Calculated properties

scalar-relativistic r²SCAN predicts that an isolated system of one neutral molybdenum atom and one neutral ruthenium atom (lowest state found, referenced to the free atoms) (remark: not checked against measurements) has a pair potential V(r) at r = 0.7 Å of 896.9 eV, a pair potential V(r) at r = 0.8 Å of 526.3 eV, a pair potential V(r) at r = 0.9 Å of 306.1 eV, a pair potential V(r) at r = 1 Å of 179.9 eV, a pair potential V(r) at r = 1.1 Å of 106.5 eV and a pair potential V(r) at r = 1.2 Å of 62.37 eV.
scalar-relativistic Hartree-Fock gives an isolated system of one neutral yttrium atom and one neutral iodine atom (lowest state found, referenced to the free atoms) (remark: not checked against measurements) a pair potential V(r) at r = 2.4 Å of -1.619 eV.
scalar-relativistic LDA gives an isolated system of one neutral magnesium atom and one neutral palladium atom (lowest state found, referenced to the free atoms) (remark: not checked against measurements) a pair potential V(r) at r = 1.1 Å of 56.76 eV, a pair potential V(r) at r = 1.2 Å of 34.86 eV, a pair potential V(r) at r = 1.3 Å of 21.17 eV, a pair potential V(r) at r = 1.4 Å of 12.57 eV, a pair potential V(r) at r = 1.5 Å of 7.107 eV and a pair potential V(r) at r = 1.6 Å of 3.589 eV.
scalar-relativistic CCSD(T) gives an isolated system of one neutral zirconium atom and one neutral indium atom (lowest state found, referenced to the free atoms) (remark: not checked against measurements) a pair potential V(r) at r = 1.5 Å of 32.15 eV, a pair potential V(r) at r = 1.6 Å of 22.00 eV, a pair potential V(r) at r = 2 Å of 3.962 eV, a pair potential V(r) at r = 2.2 Å of 1.291 eV and a pair potential V(r) at r = 2.4 Å of -0.274 eV.
scalar-relativistic ωB97M-V predicts that an isolated system of one neutral nitrogen atom and one neutral sodium atom (lowest state found, referenced to the free atoms) (remark: not checked against measurements) has a pair potential V(r) at r = 0.7 Å of 72.53 eV, a pair potential V(r) at r = 0.8 Å of 44.73 eV, a pair potential V(r) at r = 0.9 Å of 29.04 eV, a pair potential V(r) at r = 1 Å of 19.61 eV, a pair potential V(r) at r = 1.1 Å of 13.50 eV and a pair potential V(r) at r = 1.2 Å of 9.328 eV.
scalar-relativistic CCSD(T) predicts that an isolated system of one neutral titanium atom and one neutral lutetium atom (lowest state found, referenced to the free atoms) (remark: not checked against measurements; less sure, as one determinant describes the pair poorly) has a pair potential V(r) at r = 2 Å of 1.016 eV.
scalar-relativistic MP2 predicts that an isolated pair of neutral Ge and Zr atoms (lowest electronic state found, relative to the separate atoms) (remark: not checked against measurements) has a pair potential V(r) at r = 1.6 Å of 9.871 eV, a pair potential V(r) at r = 1.8 Å of 2.104 eV, a pair potential V(r) at r = 2 Å of -0.918 eV and a pair potential V(r) at r = 2.2 Å of -2.672 eV.
scalar-relativistic ωB97M-V predicts that an isolated system of one neutral lithium atom and one neutral oxygen atom (lowest state found, referenced to the free atoms) (remark: not checked against measurements) has a pair potential V(r) at r = 1.2 Å of -1.324 eV and a pair potential V(r) at r = 1.3 Å of -2.476 eV.